[r2SCAN meta-GGA] GdHf2N3 (space group P-3m1): modulus of rigidity = 160 GPa, modulus of elasticity in tension = 390 GPa
[r2SCAN meta-GGA] Sc-Zr-Sn compound ScZrSn (space group No. 194), (11-20) face: surface energy σ = 1.2 J/m^2